Calculated properties

Formula  Space group  System  Functional  Remark  EA [eV]  observed
SiO₂  -  film, in (100) orientation,, about 10 Å thick, with S for the outermost O  PBE  -  3.62  -
sphalerite-type CdSe (110) surface  -  8.7 Å film  PBE  -  4.37  CdSe (P63mc): electron affinity = 4.95 eV (approximate value)
ScSbSTe₂  R3m  2D slab, 2 layers  optB88-vdW  doubtful  3.35  -
aluminum antimonide (AlSb)  -  (110) surface plane, 13.2 Å film  PBE+D3(BJ)  -  4.12  electron affinity = 3.65 eV (single crystal, (110) face, photoelectric threshold minus gap)
orthorhombic LaTaO₄ (010) surface  -  22.0 Å film  PBEsol  -  3.04  -
In3P2Sb  I-4m2  (100) surface, 4.3 Å film  PBE  -  3.48  -
CdI2-type HfS₂  -  2D slab, 1 layer  LAK  -  5.01  -
bridgmanite (MgSiO₃)  Pnma  (001) surface plane, 9.5 Å film  PBEsol  -  3.14  -